Calculated properties

compound; space group; case; method; remark; result
trigonal LaTlI; P3̄m1; freestanding sheet, layer count 2; HSEsol; -; calculated electronic band gap 0.61 eV
cubic Ti₆PdBi; Pm3̄; neutral vacancy on the Ti sublattice, simulation box of 32 atoms; r2SCAN meta-GGA; -; electronic DOS in a window of about ±0.4 eV centered on the Fermi energy 1.137 states/eV per atom
tetragonal PbC₄O₄; I4₁/amd; neutral vacancy on the C sublattice (3-fold site), simulation box of 36 atoms; HSE06 hybrid DFT; -; "calculated widest band gap in the vicinity of the Fermi level 2.982 eV; calculated highest occupied to lowest unoccupied eigenvalue gap 2.982 eV; total spin moment per cell 2 μB; largest local magnetic moment (spin contribution) 0.695 μB"
cubic TiFeCoGa; F4̄3m; (110) facet, slab thickness = 4.1 Å; r2SCAN meta-GGA; doubtful; electron work function 4.19 eV
triclinic KBr₃; P1̄; -; HSE06 hybrid DFT; -; calculated electronic band gap 2.31 eV
ZrTeS4; -; neutral Te-on-Zr antisite in a sheet, 36-atom cell, from the pure elements; DFT (PBEsol); -; formation enthalpy 4.81 eV
Cr3C2; Cmcm; Si substituting for C (6-fold site), 1 in 12; r²SCAN+rVV10; -; electronic DOS in a window of about ±0.4 eV centered on the Fermi energy 0.776 states/eV per atom
hexagonal Zr₂N₂Te; P6₃/mmc; -; HSE06 hybrid DFT; -; calculated electronic band gap 0.00 eV
Ta8Co; I4/mmm; -; HSE06 hybrid DFT; -; electronic DOS in a window of about ±0.2 eV centered on the Fermi energy 0.744 states/eV per atom
tetragonal IrRh₂Pt; P4/mmm; Rh-site Au, substituted fraction x = 1/16; DFT (PBEsol); -; electronic DOS in a window of about ±0.4 eV centered on the Fermi energy 1.221 states/eV per atom
monoclinic CaPt₄Au₈; C2/m; neutral interstitial Au, 26-atom supercell, elemental reference states; r²SCAN+SOC; doubtful: it includes the strain energy of another functional's geometry; formation enthalpy 1.31 eV
rhombohedral Hf₃N; R3̄c; (112̄0) facet, slab thickness = 11.0 Å; DFT (PBEsol); -; specific surface energy 2.65 J m-2